Simulation summary

Ba<sub>3</sub>Mn<sub>2</sub>PtO<sub>9</sub> (space group R-3m) was studied in r²SCAN + spin-orbit coupling, where its orbital moments (spins along a, Mn) equals -0.019 μB.

Mn<sub>3</sub>NiAl<sub>4</sub> (space group Pmmm) was studied in r²SCAN + spin-orbit coupling, where its orbital moments (spins along a, Ni) equals 0.018 μB.

Within r²SCAN + spin-orbit coupling, MnPt<sub>5</sub>Si (space group P4/mmm) is found to have an orbital moments (spins along c, Mn) of 0.030 μB and an orbital moments (spins along a, Mn) of 0.034 μB.

V<sub>2</sub>Ni<sub>3</sub>Pd<sub>2</sub> (space group C2/m) was studied in r²SCAN + spin-orbit coupling, where its orbital moments (spins along [0.19 1 −0.72], V) equals 0.003 μB and its orbital moments (spins along [1 −0.62 0.36], V) equals 0.000 μB.